DFT results

| Crystal | System | Method | Remark | Ionization potential (IP) [eV] |
|---|---|---|---|---|
| BiGaSe4Sn | 2D form | PBE | doubtful | 5.37 |
| CuF2 | 2D form | r²SCAN | - | 7.99 |
| BiSSbTe2 | 2D form | PBE | doubtful | 5.89 |
| SnS2 | sheet | HSEsol | - | 7.37 |
| Br2Cd | 2D form | PBEsol | - | 7.18 |
| CuI | 2D form, +1.5% in-plane uniaxial strain perpendicular to the shortest lattice vector | HSEsol | - | 5.81 |
| MoSe2 | sheet, +0.5% uniaxial strain in its plane, at right angles to a shortest lattice vector | PBEsol | - | 5.37 |
| Zr2Se3S3 | sheet | r²SCANh | doubtful | 6.42 |
| TiNI | sheet, +4% uniaxial strain along a shortest lattice vector | PBE+U | - | 5.56 |
| BrCrO | 2D form | PBEsol | - | 5.12 |
| As2Se3 | sheet | PBEsol+D3 | - | 5.20 |
| InS | sheet | optB88-vdW | - | 6.55 |
| Cl4PbSn | 2D form | HSE06@PBE | doubtful: the step to a band edge, which was taken from another method's bands, may not hold here | 7.45 |
| ReNbS2Te2 | sheet | PBEsol | doubtful | 4.41 |
| Br2Ti | 2D form, at the lattice parameters of ZrBr2 | r²SCAN | - | 4.62 |
| In2PbTe4 | 2D form | HSE06 | - | 5.54 |
| Hf3S4Se2 | 2D form, +1% in-plane uniaxial strain perpendicular to the shortest lattice vector | PBE0@PBE | - | 6.81 |
| S2W | 2D form | r²SCAN | - | 5.91 |
| AlN | 2D form | PBE0@PBE | - | 6.62 |
| CaH4MgO4 | 2D form | PBE | - | 4.70 |
| Mo2SSe3 | sheet, +0.8% biaxial strain in its plane | r²SCAN | doubtful | 5.87 |
| Al2GaIn3Se6 | 2D form, biaxially strained in plane by +2.25% | PBEsol+D3(BJ) | doubtful | 5.89 |
| Sb2Se2Te | 2D form, +0.75% in-plane uniaxial strain perpendicular to the shortest lattice vector | r²SCAN+D4 | - | 5.66 |
| Bi2OTe2 | 2D form | PBEsol | - | 4.96 |